Computed values

Task: estimate the DFT-r2SCAN result for Li₃La₅Ti₆Nb₂O₂₆ (space group P2).
Answer: electronic permittivity 5.02, lowest optical vibration at Γ -35 cm⁻¹ and highest vibration at Γ, with the longitudinal shift 917 cm⁻¹

Task: estimate the DFT-r2SCAN result for GeSi2O6 (space group C2).
Answer: electronic permittivity 2.54, lowest optical vibration at Γ 127 cm⁻¹ and highest vibration at Γ, with the longitudinal shift 1197 cm⁻¹

Task: estimate the DFT-HSE06 result for InTa(CN₂)F₄ (space group I4̄m2).
Answer: electronic permittivity 2.77, lowest optical vibration at Γ -99 cm⁻¹ and highest vibration at Γ, with the longitudinal shift 2287 cm⁻¹

Q: What does DFT-r2SCAN give for BaHf(BO₃)₂ (space group R3̄)?
A: The electronic permittivity is 3.19, the lowest optical vibration at Γ is 76 cm⁻¹ and the highest vibration at Γ, with the longitudinal shift is 1406 cm⁻¹.

Task: estimate the DFT-r2SCAN result for TiSnO4 (space group Cmm2).
Answer: electronic permittivity 5.06, lowest optical vibration at Γ 133 cm⁻¹, highest vibration at Γ, with the longitudinal shift 804 cm⁻¹, lowest polar vibration 139 cm⁻¹ and static birefringence 2.45

Task: estimate the DFT-HSE06 result for In₅Ta₅O₄(CN₂)F₂₀ (space group Cm).
Answer: electronic permittivity 2.64, lowest optical vibration at Γ 10 cm⁻¹ and highest vibration at Γ, with the longitudinal shift 2250 cm⁻¹

Q: What does PBE0 give for LuBO3 (space group P63/m)?
A: The electronic permittivity is 3.00, the lowest optical vibration at Γ is 71 cm⁻¹ and the highest vibration at Γ, with the longitudinal shift is 1411 cm⁻¹.

Task: estimate the DFT-r2SCAN result for MgAl2Ti3O10 (space group Amm2).
Answer: electronic permittivity 4.27, lowest optical vibration at Γ 142 cm⁻¹, highest vibration at Γ, with the longitudinal shift 933 cm⁻¹, lowest polar vibration 144 cm⁻¹ and static birefringence 2.31

Q: What does HSE06, on the structure from r2SCAN+U+rVV10 give for CuBeF₄ (space group P2₁/c)?
A: The electronic permittivity is 2.10.

When SiO2 (amorphous) is measured, the electronic permittivity is 2.25.
Q: What does DFT-r2SCAN give for SiO2 (space group I-43m)?
A: The electronic permittivity is 1.88, the lowest optical vibration at Γ is 89 cm⁻¹, the highest vibration at Γ, with the longitudinal shift is 1230 cm⁻¹ and the mean frequency of the polar vibrations is 552 cm⁻¹.

Q: What does r2SCANh give for BeCN₂ (space group I4̄2d)?
A: The electronic permittivity is 3.45, the lowest optical vibration at Γ is 144 cm⁻¹ and the highest vibration at Γ, with the longitudinal shift is 2323 cm⁻¹.

Task: estimate the DFT-HSE06 result for Sb₃BO₆ (space group P2₁).
Answer: electronic permittivity 2.90, lowest optical vibration at Γ 4 cm⁻¹ and highest vibration at Γ, with the longitudinal shift 1499 cm⁻¹

Task: estimate the DFT-r2SCAN result for MgAl₂SiP₄ (space group Cm).
Answer: electronic permittivity 7.56, lowest optical vibration at Γ 95 cm⁻¹, highest vibration at Γ, with the longitudinal shift 517 cm⁻¹ and mean frequency of the polar vibrations 411 cm⁻¹

Q: What does r2SCANh give for Sn₃GeS₄ (space group R3)?
A: The electronic permittivity is 9.73, the lowest optical vibration at Γ is 36 cm⁻¹ and the highest vibration at Γ, with the longitudinal shift is 310 cm⁻¹.

Task: estimate the r2SCANh result for Si₄C₃ (space group I2₁3).
Answer: electronic permittivity 8.38, lowest optical vibration at Γ 287 cm⁻¹ and highest vibration at Γ, with the longitudinal shift 933 cm⁻¹

Task: estimate the DFT-HSE06 result for Ba₈HfTi₇O₂₄ (space group I4mm).
Answer: electronic permittivity 4.85, lowest optical vibration at Γ -180 cm⁻¹ and highest vibration at Γ, with the longitudinal shift 824 cm⁻¹